DFT results

WSO6 (P4/mmm, tetragonal) by GGA-PBEsol => calculated density 5.364 g/cc, ⟨dNN⟩ 1.762 Å, length of lattice vector a 3.708 Å, length of lattice vector c 7.023 Å, avg. NN distance at the S site (6 neighbors) 1.772 Å
KYO2 (R-3m) by GGA-PBEsol => calculated density 4.219 g/cc, ⟨dNN⟩ 2.411 Å, length of lattice vector a 3.437 Å, length of lattice vector c 18.46 Å, avg. NN distance at the Y site (6 neighbors) 2.292 Å; vs lab value: a = 3.47, c = 18.6 Å (α-NaFeO2 type)
SnHfSrBaO6 (F-43m, cubic), +0.75% uniaxial strain along [110] by GGA-PBEsol => calculated density 7.386 g/cc, ⟨dNN⟩ 2.221 Å, shortest O–X distance (X in the first shell) 2.049 Å, longest O–X distance (X = first-shell neighbor) 2.061 Å, mean transverse normal strain -0.191 %
WSTe (P-6m2, hexagonal) by PBE+D3(BJ) => calculated density 9.259 g/cc, ⟨dNN⟩ 2.572 Å, length of lattice vector a 3.312 Å, length of lattice vector c 12.97 Å, avg. NN distance at the W site (6 neighbors) 2.572 Å
CsCl-type PdMn, -1% uniaxial strain along [001] by GGA-PBEsol => calculated density 9.401 g/cc, ⟨dNN⟩ 2.646 Å, shortest Pd–X distance (X in the first shell) 2.646 Å, longest Pd–X distance (X = first-shell neighbor) 2.646 Å, mean transverse normal strain 0.727 %
D019 Ir3Mo by GGA-PBE => calculated density 19.06 g/cc, ⟨dNN⟩ 2.724 Å, length of lattice vector a 5.537 Å, length of lattice vector c 4.413 Å, avg. NN distance at the Ir site (12 neighbors) 2.746 Å; vs lab value: a = 5.487, c = 4.385 Å (MgCd3 type)
SrSc2B2O7 (R32) by r²SCAN => calculated density 2.591 g/cc, ⟨dNN⟩ 1.605 Å, length of lattice vector a 5.136 Å, length of lattice vector c 26.19 Å, avg. NN distance at the Sr site (6 neighbors) 2.554 Å
TaVCSn (Pmm2, orthorhombic) by GGA-PBE => calculated density 8.614 g/cc, ⟨dNN⟩ 2.186 Å, length of lattice vector a 3.004 Å, lattice parameter b 3.112 Å, length of lattice vector c 7.477 Å, avg. NN distance at the Ta site (2 neighbors) 2.722 Å